Relaxed structures from a DFT study of the reaction PH2C(CH3)3(g) → PH2* + C(CH3)3* (dissociative adsorption) at two neighbouring rebonded atoms at a step's foot (bare Si and bare Si) on otherwise H-covered Si(001)-2×1 with rebonded SB steps

They can include metastable forms and reference structures, such as a clean host or a free molecule. Learned potentials proposed many of the starting structures, and made any amorphous part.

A slab (C4H101PSi204), relaxed in r2SCAN+rVV10 with the first 128 atoms held:
310
Lattice="15.3748 0 0 0 30.7495 0 0 0 25" pbc="T T F"
H 1.922 0.789 6
H 5.766 0.789 6
H 9.609 0.789 6
H 13.453 0.789 6
H 1.922 3.055 6
H 5.766 3.055 6
H 9.609 3.055 6
H 13.453 3.055 6
H 1.922 4.633 6
H 5.766 4.633 6
H 9.609 4.633 6
H 13.453 4.633 6
H 1.922 6.899 6
H 5.766 6.899 6
H 9.609 6.899 6
H 13.453 6.899 6
H 1.922 8.476 6
H 5.766 8.476 6
H 9.609 8.476 6
H 13.453 8.476 6
H 1.922 10.742 6
H 5.766 10.742 6
H 9.609 10.742 6
H 13.453 10.742 6
H 1.922 12.32 6
H 5.766 12.32 6
H 9.609 12.32 6
H 13.453 12.32 6
H 1.922 14.586 6
H 5.766 14.586 6
H 9.609 14.586 6
H 13.453 14.586 6
H 1.922 16.164 6
H 5.766 16.164 6
H 9.609 16.164 6
H 13.453 16.164 6
H 1.922 18.43 6
H 5.766 18.43 6
H 9.609 18.43 6
H 13.453 18.43 6
H 1.922 20.007 6
H 5.766 20.007 6
H 9.609 20.007 6
H 13.453 20.007 6
H 1.922 22.273 6
H 5.766 22.273 6
H 9.609 22.273 6
H 13.453 22.273 6
H 1.922 23.851 6
H 5.766 23.851 6
H 9.609 23.851 6
H 13.453 23.851 6
H 1.922 26.117 6
H 5.766 26.117 6
H 9.609 26.117 6
H 13.453 26.117 6
H 1.922 27.695 6
H 5.766 27.695 6
H 9.609 27.695 6
H 13.453 27.695 6
H 1.922 29.961 6
H 5.766 29.961 6
H 9.609 29.961 6
H 13.453 29.961 6
Si 1.922 1.922 6.968
Si 5.766 1.922 6.968
Si 9.609 1.922 6.968
Si 13.453 1.922 6.968
Si 1.922 5.766 6.968
Si 5.766 5.766 6.968
Si 9.609 5.766 6.968
Si 13.453 5.766 6.968
Si 1.922 9.609 6.968
Si 5.766 9.609 6.968
Si 9.609 9.609 6.968
Si 13.453 9.609 6.968
Si 1.922 13.453 6.968
Si 5.766 13.453 6.968
Si 9.609 13.453 6.968
Si 13.453 13.453 6.968
Si 1.922 17.297 6.968
Si 5.766 17.297 6.968
Si 9.609 17.297 6.968
Si 13.453 17.297 6.968
Si 1.922 21.14 6.968
Si 5.766 21.14 6.968
Si 9.609 21.14 6.968
Si 13.453 21.14 6.968
Si 1.922 24.984 6.968
Si 5.766 24.984 6.968
Si 9.609 24.984 6.968
Si 13.453 24.984 6.968
Si 1.922 28.828 6.968
Si 5.766 28.828 6.968
Si 9.609 28.828 6.968
Si 13.453 28.828 6.968
Si 0 1.922 8.327
Si 3.844 1.922 8.327
Si 7.687 1.922 8.327
Si 11.531 1.922 8.327
Si 0 5.766 8.327
Si 3.844 5.766 8.327
Si 7.687 5.766 8.327
Si 11.531 5.766 8.327
Si 0 9.609 8.327
Si 3.844 9.609 8.327
Si 7.687 9.609 8.327
Si 11.531 9.609 8.327
Si 0 13.453 8.327
Si 3.844 13.453 8.327
Si 7.687 13.453 8.327
Si 11.531 13.453 8.327
Si 0 17.297 8.327
Si 3.844 17.297 8.327
Si 7.687 17.297 8.327
Si 11.531 17.297 8.327
Si 0 21.14 8.327
Si 3.844 21.14 8.327
Si 7.687 21.14 8.327
Si 11.531 21.14 8.327
Si 0 24.984 8.327
Si 3.844 24.984 8.327
Si 7.687 24.984 8.327
Si 11.531 24.984 8.327
Si 0 28.828 8.327
Si 3.844 28.828 8.327
Si 7.687 28.828 8.327
Si 11.531 28.828 8.327
Si 0 3.844 9.63
Si 3.844 3.844 9.63
Si 7.688 3.844 9.63
Si 11.531 3.844 9.63
Si 3.862 11.532 9.601
Si 7.675 11.526 9.617
Si 11.544 11.523 9.626
Si 15.344 11.526 9.615
Si 3.863 26.911 9.616
Si 7.668 26.911 9.615
Si 11.551 26.91 9.616
Si 15.355 26.911 9.616
Si 3.872 15.38 9.669
Si 7.664 15.38 9.67
Si 11.554 15.38 9.671
Si 15.351 15.381 9.667
Si 3.877 19.218 9.711
Si 7.655 19.218 9.711
Si 11.564 19.218 9.711
Si 15.342 19.218 9.711
Si 3.869 23.056 9.669
Si 7.663 23.056 9.669
Si 11.556 23.056 9.669
Si 15.35 23.056 9.669
Si 3.846 7.714 9.787
Si 7.692 7.719 9.797
Si 11.531 7.721 9.802
Si 15.369 7.716 9.793
Si -0.001 30.718 9.794
Si 3.846 30.719 9.795
Si 7.685 30.719 9.794
Si 11.533 30.719 9.794
Si 1.922 11.509 10.845
Si 1.922 3.844 10.944
Si 5.767 3.845 10.945
Si 9.61 3.846 10.947
Si 13.453 3.843 10.945
Si 9.605 11.486 10.896
Si 5.76 11.592 10.935
Si 1.924 15.385 10.95
Si 1.922 26.94 10.869
Si 9.609 26.939 10.869
Si 13.447 11.571 10.972
Si 9.608 15.375 10.959
Si 1.922 19.219 11.006
Si 9.609 19.217 11.006
Si 1.922 23.056 10.953
Si 9.609 23.055 10.953
Si 5.766 26.857 10.958
Si 13.453 26.856 10.957
Si 5.768 15.428 11.075
Si 13.456 15.429 11.069
Si 5.766 23.009 11.073
Si 13.453 23.009 11.073
Si 1.923 7.752 11.22
Si 5.765 7.774 11.232
Si 5.766 19.218 11.174
Si 13.453 19.218 11.174
Si 1.922 30.679 11.234
Si 5.766 30.659 11.245
Si 9.608 30.678 11.232
Si 13.454 30.657 11.243
Si 9.611 7.769 11.254
Si 13.453 7.781 11.252
Si 1.926 13.396 12.151
Si 9.612 13.389 12.176
Si 1.922 25.043 12.161
Si 9.609 25.043 12.161
Si 5.77 13.468 12.337
Si 13.457 13.473 12.334
Si 1.923 17.27 12.304
Si 9.61 17.267 12.305
Si 1.922 21.168 12.304
Si 9.609 21.167 12.304
Si 5.766 24.967 12.338
Si 13.453 24.966 12.338
Si 1.922 2.01 12.428
Si 5.766 2.004 12.427
Si 9.607 2.008 12.426
Si 13.456 2 12.423
Si 1.922 5.679 12.427
Si 5.766 5.687 12.427
Si 9.612 5.679 12.435
Si 13.452 5.683 12.429
Si 1.932 9.851 12.478
Si 5.755 9.884 12.511
Si 1.922 28.588 12.525
Si 9.609 28.588 12.525
Si 9.618 9.854 12.58
Si 13.45 9.874 12.588
Si 5.768 17.272 12.557
Si 13.453 17.271 12.555
Si 5.766 21.164 12.556
Si 13.453 21.164 12.556
Si 5.766 28.558 12.559
Si 13.453 28.557 12.559
Si -0.001 2.638 13.642
Si 3.845 2.639 13.642
Si 7.686 2.638 13.643
Si 11.534 2.626 13.637
Si -0.001 5.049 13.641
Si 11.534 5.033 13.643
Si 3.845 5.05 13.64
Si 7.686 5.05 13.643
Si 0.069 13.132 13.558
Si 3.783 13.129 13.559
Si 7.748 13.122 13.58
Si 11.483 13.138 13.57
Si 0.063 25.303 13.567
Si 3.781 25.303 13.567
Si 7.75 25.303 13.567
Si 11.469 25.304 13.567
Si 0.061 10.633 13.708
Si 3.815 10.628 13.702
Si 0.024 27.801 13.736
Si 3.82 27.802 13.736
Si 7.711 27.802 13.736
Si 11.507 27.802 13.736
Si 7.661 10.61 13.753
Si 11.525 10.643 13.816
Si 0.117 17.178 13.803
Si 3.73 17.179 13.803
Si 7.805 17.178 13.806
Si 11.416 17.183 13.805
Si 0.116 21.255 13.804
Si 3.729 21.255 13.804
Si 7.803 21.255 13.804
Si 11.416 21.257 13.803
Si 0.716 15.062 14.896
Si 3.135 15.062 14.896
Si 8.403 15.064 14.905
Si 10.826 15.069 14.897
Si 0.712 23.369 14.9
Si 3.133 23.369 14.9
Si 8.399 23.369 14.9
Si 10.82 23.37 14.9
H -0.001 2.112 15.039
H 3.845 2.115 15.04
H 7.687 2.112 15.041
H 11.533 2.101 15.035
H 0.001 5.576 15.039
H 3.843 5.577 15.038
H 7.686 5.577 15.042
Si 0.715 19.216 14.98
Si 3.13 19.217 14.98
Si 8.403 19.218 14.981
Si 10.818 19.22 14.98
H 11.537 5.534 15.05
H 0.188 10.142 15.108
H 3.773 10.118 15.105
H 0.039 28.293 15.146
H 3.804 28.293 15.146
H 7.727 28.293 15.146
H 11.491 28.294 15.145
H 11.437 7.977 15.175
H 9.831 8.68 15.387
H 7.023 8.552 15.483
C 11.484 10.1 15.665
C 10.86 8.704 15.754
H 13.495 9.254 15.785
P 7.376 9.867 15.9
H 6.021 10.299 15.921
H 9.711 11.357 16.018
H 13.428 10.986 16.138
C 12.895 10.038 16.25
H 0.23 15.058 16.309
H 3.621 15.059 16.309
H 7.923 15.071 16.321
H 11.309 15.068 16.312
H 0.227 23.369 16.313
H 3.617 23.37 16.313
H 7.914 23.37 16.313
H 11.305 23.37 16.313
H 0.222 19.217 16.39
H 3.623 19.218 16.39
H 7.91 19.219 16.391
H 11.312 19.22 16.39
C 10.681 11.132 16.464
H 11.237 12.07 16.547
H 10.846 8.362 16.795
H 12.834 9.819 17.323
H 10.493 10.759 17.476

A slab (C4H101PSi204), relaxed in r2SCAN+rVV10 with the first 128 atoms held:
310
Lattice="15.3748 0 0 0 30.7495 0 0 0 25" pbc="T T F"
H 1.922 0.789 6
H 5.766 0.789 6
H 9.609 0.789 6
H 13.453 0.789 6
H 1.922 3.055 6
H 5.766 3.055 6
H 9.609 3.055 6
H 13.453 3.055 6
H 1.922 4.633 6
H 5.766 4.633 6
H 9.609 4.633 6
H 13.453 4.633 6
H 1.922 6.899 6
H 5.766 6.899 6
H 9.609 6.899 6
H 13.453 6.899 6
H 1.922 8.476 6
H 5.766 8.476 6
H 9.609 8.476 6
H 13.453 8.476 6
H 1.922 10.742 6
H 5.766 10.742 6
H 9.609 10.742 6
H 13.453 10.742 6
H 1.922 12.32 6
H 5.766 12.32 6
H 9.609 12.32 6
H 13.453 12.32 6
H 1.922 14.586 6
H 5.766 14.586 6
H 9.609 14.586 6
H 13.453 14.586 6
H 1.922 16.164 6
H 5.766 16.164 6
H 9.609 16.164 6
H 13.453 16.164 6
H 1.922 18.43 6
H 5.766 18.43 6
H 9.609 18.43 6
H 13.453 18.43 6
H 1.922 20.007 6
H 5.766 20.007 6
H 9.609 20.007 6
H 13.453 20.007 6
H 1.922 22.273 6
H 5.766 22.273 6
H 9.609 22.273 6
H 13.453 22.273 6
H 1.922 23.851 6
H 5.766 23.851 6
H 9.609 23.851 6
H 13.453 23.851 6
H 1.922 26.117 6
H 5.766 26.117 6
H 9.609 26.117 6
H 13.453 26.117 6
H 1.922 27.695 6
H 5.766 27.695 6
H 9.609 27.695 6
H 13.453 27.695 6
H 1.922 29.961 6
H 5.766 29.961 6
H 9.609 29.961 6
H 13.453 29.961 6
Si 1.922 1.922 6.968
Si 5.766 1.922 6.968
Si 9.609 1.922 6.968
Si 13.453 1.922 6.968
Si 1.922 5.766 6.968
Si 5.766 5.766 6.968
Si 9.609 5.766 6.968
Si 13.453 5.766 6.968
Si 1.922 9.609 6.968
Si 5.766 9.609 6.968
Si 9.609 9.609 6.968
Si 13.453 9.609 6.968
Si 1.922 13.453 6.968
Si 5.766 13.453 6.968
Si 9.609 13.453 6.968
Si 13.453 13.453 6.968
Si 1.922 17.297 6.968
Si 5.766 17.297 6.968
Si 9.609 17.297 6.968
Si 13.453 17.297 6.968
Si 1.922 21.14 6.968
Si 5.766 21.14 6.968
Si 9.609 21.14 6.968
Si 13.453 21.14 6.968
Si 1.922 24.984 6.968
Si 5.766 24.984 6.968
Si 9.609 24.984 6.968
Si 13.453 24.984 6.968
Si 1.922 28.828 6.968
Si 5.766 28.828 6.968
Si 9.609 28.828 6.968
Si 13.453 28.828 6.968
Si 0 1.922 8.327
Si 3.844 1.922 8.327
Si 7.687 1.922 8.327
Si 11.531 1.922 8.327
Si 0 5.766 8.327
Si 3.844 5.766 8.327
Si 7.687 5.766 8.327
Si 11.531 5.766 8.327
Si 0 9.609 8.327
Si 3.844 9.609 8.327
Si 7.687 9.609 8.327
Si 11.531 9.609 8.327
Si 0 13.453 8.327
Si 3.844 13.453 8.327
Si 7.687 13.453 8.327
Si 11.531 13.453 8.327
Si 0 17.297 8.327
Si 3.844 17.297 8.327
Si 7.687 17.297 8.327
Si 11.531 17.297 8.327
Si 0 21.14 8.327
Si 3.844 21.14 8.327
Si 7.687 21.14 8.327
Si 11.531 21.14 8.327
Si 0 24.984 8.327
Si 3.844 24.984 8.327
Si 7.687 24.984 8.327
Si 11.531 24.984 8.327
Si 0 28.828 8.327
Si 3.844 28.828 8.327
Si 7.687 28.828 8.327
Si 11.531 28.828 8.327
Si 0.004 3.844 9.629
Si 3.846 3.844 9.63
Si 7.686 3.844 9.628
Si 11.53 3.844 9.63
Si 3.877 11.527 9.621
Si 7.655 11.528 9.614
Si 11.538 11.527 9.617
Si 15.364 11.525 9.615
Si 3.863 26.91 9.615
Si 7.668 26.91 9.615
Si 11.551 26.91 9.615
Si 15.355 26.91 9.616
Si 3.873 15.379 9.669
Si 7.656 15.381 9.666
Si 11.552 15.38 9.667
Si 15.356 15.381 9.667
Si 3.877 19.218 9.71
Si 7.654 19.218 9.71
Si 11.563 19.218 9.711
Si 15.342 19.218 9.711
Si 3.869 23.056 9.668
Si 7.662 23.056 9.668
Si 11.556 23.056 9.669
Si 15.35 23.056 9.669
Si 0.004 7.717 9.795
Si 3.857 7.721 9.801
Si 7.679 7.717 9.799
Si 11.521 7.72 9.797
Si 0.001 30.718 9.792
Si 3.846 30.719 9.794
Si 7.683 30.718 9.792
Si 11.533 30.718 9.793
Si 1.924 3.844 10.945
Si 5.767 3.848 10.947
Si 9.607 3.844 10.943
Si 13.456 3.837 10.939
Si 1.93 11.495 10.869
Si 9.593 11.492 10.868
Si 13.452 11.584 10.946
Si 9.603 15.38 10.947
Si 1.922 26.939 10.869
Si 9.609 26.938 10.868
Si 5.772 11.56 10.98
Si 1.926 15.378 10.953
Si 1.923 19.217 11.006
Si 9.608 19.218 11.005
Si 1.922 23.055 10.953
Si 9.609 23.055 10.953
Si 5.766 26.857 10.958
Si 13.453 26.855 10.957
Si 5.767 15.412 11.08
Si 13.456 15.436 11.062
Si 5.766 23.008 11.072
Si 13.453 23.008 11.073
Si 1.926 7.76 11.234
Si 9.602 7.777 11.244
Si 13.449 7.764 11.234
Si 5.765 19.215 11.173
Si 13.453 19.218 11.173
Si 1.923 30.678 11.234
Si 5.766 30.659 11.245
Si 9.606 30.673 11.228
Si 13.456 30.651 11.239
Si 5.771 7.81 11.267
Si 9.562 13.394 12.15
Si 1.936 13.39 12.163
Si 1.922 25.042 12.161
Si 9.609 25.042 12.161
Si 13.471 13.476 12.323
Si 1.925 17.267 12.303
Si 9.603 17.267 12.3
Si 1.922 21.166 12.303
Si 9.608 21.167 12.303
Si 5.766 24.965 12.337
Si 13.453 24.965 12.338
Si 1.925 2.009 12.428
Si 5.766 2.004 12.425
Si 9.602 2.001 12.418
Si 13.461 1.992 12.416
Si 1.926 5.68 12.429
Si 5.769 5.696 12.422
Si 9.606 5.682 12.427
Si 13.456 5.675 12.425
Si 5.789 13.456 12.351
Si 1.942 9.849 12.529
Si 9.445 9.867 12.542
Si 13.481 9.869 12.547
Si 1.922 28.587 12.525
Si 9.609 28.586 12.524
Si 5.861 9.898 12.612
Si 5.768 17.267 12.551
Si 13.454 17.272 12.555
Si 5.766 21.162 12.554
Si 13.453 21.164 12.556
Si 5.766 28.557 12.559
Si 13.454 28.554 12.559
Si 11.458 10.686 13.53
Si 11.459 13.192 13.505
Si 0 2.633 13.64
Si 3.848 2.64 13.642
Si 7.686 2.637 13.641
Si 11.533 2.607 13.62
Si 0.003 5.044 13.64
Si 7.684 5.048 13.641
Si 11.532 5.008 13.618
Si 3.852 5.051 13.64
Si 0.071 13.142 13.564
Si 3.796 13.12 13.567
Si 7.752 13.056 13.604
Si 0.063 25.302 13.567
Si 3.782 25.302 13.567
Si 7.749 25.302 13.567
Si 11.468 25.302 13.567
Si 0.04 10.646 13.735
Si 3.857 10.615 13.734
Si 0.024 27.8 13.736
Si 3.82 27.801 13.736
Si 7.711 27.8 13.736
Si 11.507 27.801 13.735
Si 0.118 17.182 13.802
Si 3.732 17.177 13.802
Si 7.801 17.173 13.805
Si 11.413 17.185 13.797
Si 0.116 21.255 13.803
Si 3.729 21.254 13.803
Si 7.802 21.254 13.803
Si 11.415 21.256 13.803
Si 7.702 10.512 14.099
H 10.252 7.738 14.908
Si 8.373 15.042 14.876
Si 0.721 15.072 14.9
Si 3.142 15.059 14.895
Si 10.793 15.08 14.892
Si 0.712 23.368 14.9
Si 3.133 23.368 14.899
Si 8.398 23.368 14.899
Si 10.819 23.369 14.9
H 3.846 2.113 15.039
H 7.691 2.108 15.038
H 11.534 2.097 15.025
H 15.371 2.108 15.039
H 11.549 5.475 15.034
H 3.846 5.574 15.039
H 7.691 5.572 15.042
H 15.367 5.572 15.039
Si 0.717 19.218 14.979
Si 3.132 19.215 14.978
Si 8.398 19.214 14.976
Si 10.812 19.219 14.979
H 12.803 7.878 15.107
H 0.028 10.15 15.147
H 0.039 28.292 15.146
H 3.804 28.293 15.146
H 7.727 28.293 15.145
H 11.492 28.294 15.145
H 3.797 10.142 15.151
P 11.349 10.339 15.775
C 10.167 7.885 15.988
C 12.69 8 16.187
H 9.22 8.392 16.185
H 10.183 10.971 16.252
H 11.303 15.048 16.299
H 0.232 15.067 16.313
H 3.616 15.069 16.312
H 7.923 15.075 16.303
H 0.229 23.369 16.314
H 3.616 23.369 16.313
H 7.915 23.369 16.313
H 11.302 23.369 16.313
H 12.37 11.05 16.438
H 0.223 19.218 16.39
H 3.623 19.218 16.389
H 7.909 19.219 16.388
H 11.309 19.217 16.388
H 10.138 6.898 16.455
C 11.359 8.664 16.548
H 12.726 7.005 16.637
H 13.543 8.572 16.561
C 11.227 8.837 18.062
H 10.286 9.321 18.332
H 11.242 7.85 18.53
H 12.053 9.417 18.48

A slab (C4H101PSi204), relaxed in r2SCAN+rVV10 with the first 128 atoms held:
310
Lattice="15.3748 0 0 0 30.7495 0 0 0 25" pbc="T T F"
H 1.922 0.789 6
H 5.766 0.789 6
H 9.609 0.789 6
H 13.453 0.789 6
H 1.922 3.055 6
H 5.766 3.055 6
H 9.609 3.055 6
H 13.453 3.055 6
H 1.922 4.633 6
H 5.766 4.633 6
H 9.609 4.633 6
H 13.453 4.633 6
H 1.922 6.899 6
H 5.766 6.899 6
H 9.609 6.899 6
H 13.453 6.899 6
H 1.922 8.476 6
H 5.766 8.476 6
H 9.609 8.476 6
H 13.453 8.476 6
H 1.922 10.742 6
H 5.766 10.742 6
H 9.609 10.742 6
H 13.453 10.742 6
H 1.922 12.32 6
H 5.766 12.32 6
H 9.609 12.32 6
H 13.453 12.32 6
H 1.922 14.586 6
H 5.766 14.586 6
H 9.609 14.586 6
H 13.453 14.586 6
H 1.922 16.164 6
H 5.766 16.164 6
H 9.609 16.164 6
H 13.453 16.164 6
H 1.922 18.43 6
H 5.766 18.43 6
H 9.609 18.43 6
H 13.453 18.43 6
H 1.922 20.007 6
H 5.766 20.007 6
H 9.609 20.007 6
H 13.453 20.007 6
H 1.922 22.273 6
H 5.766 22.273 6
H 9.609 22.273 6
H 13.453 22.273 6
H 1.922 23.851 6
H 5.766 23.851 6
H 9.609 23.851 6
H 13.453 23.851 6
H 1.922 26.117 6
H 5.766 26.117 6
H 9.609 26.117 6
H 13.453 26.117 6
H 1.922 27.695 6
H 5.766 27.695 6
H 9.609 27.695 6
H 13.453 27.695 6
H 1.922 29.961 6
H 5.766 29.961 6
H 9.609 29.961 6
H 13.453 29.961 6
Si 1.922 1.922 6.968
Si 5.766 1.922 6.968
Si 9.609 1.922 6.968
Si 13.453 1.922 6.968
Si 1.922 5.766 6.968
Si 5.766 5.766 6.968
Si 9.609 5.766 6.968
Si 13.453 5.766 6.968
Si 1.922 9.609 6.968
Si 5.766 9.609 6.968
Si 9.609 9.609 6.968
Si 13.453 9.609 6.968
Si 1.922 13.453 6.968
Si 5.766 13.453 6.968
Si 9.609 13.453 6.968
Si 13.453 13.453 6.968
Si 1.922 17.297 6.968
Si 5.766 17.297 6.968
Si 9.609 17.297 6.968
Si 13.453 17.297 6.968
Si 1.922 21.14 6.968
Si 5.766 21.14 6.968
Si 9.609 21.14 6.968
Si 13.453 21.14 6.968
Si 1.922 24.984 6.968
Si 5.766 24.984 6.968
Si 9.609 24.984 6.968
Si 13.453 24.984 6.968
Si 1.922 28.828 6.968
Si 5.766 28.828 6.968
Si 9.609 28.828 6.968
Si 13.453 28.828 6.968
Si 0 1.922 8.327
Si 3.844 1.922 8.327
Si 7.687 1.922 8.327
Si 11.531 1.922 8.327
Si 0 5.766 8.327
Si 3.844 5.766 8.327
Si 7.687 5.766 8.327
Si 11.531 5.766 8.327
Si 0 9.609 8.327
Si 3.844 9.609 8.327
Si 7.687 9.609 8.327
Si 11.531 9.609 8.327
Si 0 13.453 8.327
Si 3.844 13.453 8.327
Si 7.687 13.453 8.327
Si 11.531 13.453 8.327
Si 0 17.297 8.327
Si 3.844 17.297 8.327
Si 7.687 17.297 8.327
Si 11.531 17.297 8.327
Si 0 21.14 8.327
Si 3.844 21.14 8.327
Si 7.687 21.14 8.327
Si 11.531 21.14 8.327
Si 0 24.984 8.327
Si 3.844 24.984 8.327
Si 7.687 24.984 8.327
Si 11.531 24.984 8.327
Si 0 28.828 8.327
Si 3.844 28.828 8.327
Si 7.687 28.828 8.327
Si 11.531 28.828 8.327
Si 0.001 3.844 9.63
Si 3.845 3.844 9.629
Si 7.686 3.844 9.629
Si 11.529 3.844 9.63
Si 3.878 11.526 9.622
Si 7.654 11.528 9.612
Si 11.54 11.528 9.614
Si 15.367 11.526 9.614
Si 3.863 26.91 9.615
Si 7.668 26.911 9.615
Si 11.55 26.911 9.616
Si 15.355 26.91 9.616
Si 3.874 15.378 9.67
Si 7.658 15.38 9.668
Si 11.553 15.379 9.668
Si 15.354 15.38 9.669
Si 3.877 19.218 9.71
Si 7.653 19.218 9.71
Si 11.563 19.218 9.711
Si 15.343 19.218 9.711
Si 3.869 23.056 9.668
Si 7.662 23.056 9.668
Si 11.556 23.056 9.669
Si 15.35 23.056 9.669
Si 0.006 7.717 9.791
Si 3.858 7.721 9.8
Si 7.677 7.716 9.794
Si 11.522 7.719 9.792
Si 3.846 30.719 9.794
Si 7.685 30.719 9.794
Si 11.533 30.719 9.795
Si 15.373 30.719 9.795
Si 1.923 3.844 10.944
Si 5.766 3.848 10.946
Si 9.608 3.847 10.944
Si 13.452 3.841 10.942
Si 1.931 11.494 10.87
Si 9.594 11.494 10.86
Si 13.454 11.586 10.94
Si 1.922 26.939 10.869
Si 9.609 26.94 10.869
Si 5.773 11.558 10.982
Si 1.926 15.375 10.954
Si 9.606 15.376 10.951
Si 1.923 19.216 11.006
Si 9.608 19.217 11.005
Si 1.922 23.055 10.953
Si 9.609 23.055 10.953
Si 5.766 26.857 10.958
Si 13.453 26.857 10.958
Si 5.768 15.409 11.082
Si 13.453 15.431 11.067
Si 5.765 23.007 11.073
Si 13.453 23.008 11.073
Si 1.927 7.759 11.232
Si 9.6 7.774 11.231
Si 13.452 7.764 11.226
Si 5.765 19.213 11.174
Si 13.453 19.218 11.173
Si 1.922 30.679 11.235
Si 5.766 30.66 11.246
Si 9.609 30.68 11.235
Si 13.452 30.659 11.246
Si 5.771 7.808 11.265
Si 1.935 13.388 12.166
Si 9.566 13.387 12.156
Si 1.922 25.042 12.161
Si 9.609 25.043 12.161
Si 13.467 13.468 12.33
Si 1.925 17.265 12.304
Si 9.603 17.265 12.301
Si 1.922 21.166 12.303
Si 9.608 21.166 12.303
Si 5.766 24.965 12.337
Si 13.453 24.966 12.338
Si 1.924 2.01 12.429
Si 5.766 2.005 12.425
Si 9.607 2.012 12.429
Si 13.452 2.004 12.428
Si 1.926 5.68 12.426
Si 5.767 5.696 12.42
Si 9.602 5.689 12.42
Si 13.454 5.682 12.424
Si 5.791 13.453 12.355
Si 1.943 9.846 12.528
Si 9.449 9.86 12.518
Si 13.477 9.866 12.528
Si 1.922 28.587 12.525
Si 9.609 28.588 12.525
Si 5.865 9.893 12.613
Si 5.768 17.264 12.553
Si 13.455 17.271 12.555
Si 5.766 21.161 12.554
Si 13.453 21.163 12.556
Si 5.766 28.557 12.559
Si 13.453 28.557 12.56
Si 11.457 10.661 13.538
Si 11.457 13.175 13.52
Si 0 2.638 13.641
Si 3.847 2.641 13.641
Si 7.685 2.642 13.642
Si 11.531 2.642 13.641
Si 0.002 5.049 13.637
Si 3.851 5.052 13.638
Si 7.683 5.053 13.638
Si 11.526 5.054 13.63
Si 7.754 13.045 13.608
Si 0.07 13.134 13.568
Si 3.796 13.117 13.569
Si 0.062 25.302 13.567
Si 3.782 25.302 13.567
Si 7.749 25.302 13.567
Si 11.468 25.302 13.567
Si 0.034 10.635 13.728
Si 3.859 10.611 13.734
Si 0.024 27.801 13.736
Si 3.82 27.801 13.736
Si 7.711 27.801 13.736
Si 11.507 27.801 13.736
Si 0.118 17.179 13.803
Si 3.732 17.175 13.803
Si 7.802 17.17 13.807
Si 11.414 17.187 13.796
Si 0.116 21.255 13.803
Si 3.729 21.254 13.803
Si 7.802 21.253 13.803
Si 11.415 21.256 13.802
Si 7.72 10.495 14.09
Si 8.377 15.036 14.877
Si 0.719 15.067 14.901
Si 3.141 15.056 14.896
Si 10.798 15.08 14.889
Si 0.712 23.368 14.9
Si 3.133 23.367 14.899
Si 8.398 23.367 14.899
Si 10.818 23.369 14.899
H -0.001 2.116 15.041
H 3.845 2.115 15.039
H 7.687 2.115 15.04
H 11.531 2.125 15.043
H 3.845 5.576 15.037
H 7.69 5.579 15.037
H 11.531 5.587 15.03
H 15.371 5.578 15.036
Si 0.717 19.217 14.98
Si 3.131 19.214 14.978
Si 8.398 19.212 14.977
Si 10.813 19.219 14.98
H 0.018 10.131 15.138
H 0.04 28.292 15.146
H 3.804 28.292 15.146
H 7.727 28.292 15.146
H 11.491 28.292 15.146
H 3.796 10.139 15.151
P 11.387 9.79 15.656
H 10.235 8.996 15.83
H 12.43 8.863 15.856
H 10.144 12.385 16.242
H 12.713 12.378 16.182
H 11.31 15.044 16.295
H 0.229 15.063 16.314
H 3.614 15.067 16.314
H 7.932 15.068 16.306
H 0.229 23.368 16.313
H 3.616 23.368 16.313
H 7.915 23.368 16.313
H 11.302 23.368 16.313
H 0.223 19.217 16.39
H 3.622 19.217 16.39
H 7.909 19.218 16.389
H 11.309 19.216 16.389
H 13.62 11.113 17.032
C 11.447 10.882 17.147
C 12.719 11.729 17.061
C 10.194 11.761 17.138
H 9.279 11.168 17.185
H 12.775 12.37 17.944
H 10.225 12.426 18.004
H 12.359 9.348 18.407
H 10.585 9.352 18.445
C 11.472 9.984 18.386
H 11.492 10.617 19.277
